DFT results

| crystal | theory | remark | thermochemical threshold E_th(0 K) [eV] |
|---|---|---|---|
| gas-phase reaction e + Ru(CO)2(PH3) → CO⁺ + Ru(CO)(PH3) + 2e | ωB97M-V//ωB97X-D3(BJ) | not checked against measurements; a ground state's spin is unsure | 15.86 |
| appearance of F⁺ from gaseous TeO2F2 under electron impact (co-products: TeO2F + 2 e⁻) | ωB97M-V//ωB97X-D3(BJ) | not checked against measurements | 20.76 |
| the gas-phase dissociative ionization e⁻ + PtO(OH)2 → Pt(OH)2 + O⁺ + 2 e⁻ | PBE0-D3(BJ)//ωB97X-D3(BJ) | not checked against measurements; a ground state's spin is unsure | 16.83 |
| reaction SiCl2(C2H4)(g) + e⁻ → SiCl2⁺(g) + C2H4(g) + 2e⁻ | r2SCAN-D4//ωB97X-D3(BJ) | not checked against measurements | 10.50 |
| dissociative electron capture by gaseous TaO2I to give TaOI + O⁻ | PBE0-D3(BJ)//ωB97X-D3(BJ) | not checked against measurements; a ground state's spin is unsure | 5.45 |
| the gas-phase dissociative ionization e⁻ + GeCl(NH2)2 → Ge(NH2)2 + Cl⁺ + 2 e⁻ | B2GP-PLYP-D3(BJ)//ωB97X-D3(BJ) | not checked against measurements | 14.88 |
| the gas-phase dissociative electron attachment e⁻ + LaCp2 → LaCp + Cp⁻ | B2GP-PLYP-D3(BJ)//ωB97X-D3(BJ) | not checked against measurements; a ground state's spin is unsure | 2.59 |
| gas-phase dissociative electron attachment e⁻ + Zr(MeCp)Me → Zr(MeCp)⁻ + CH3 | r2SCAN-D4//ωB97X-D3(BJ) | not checked against measurements | 2.21 |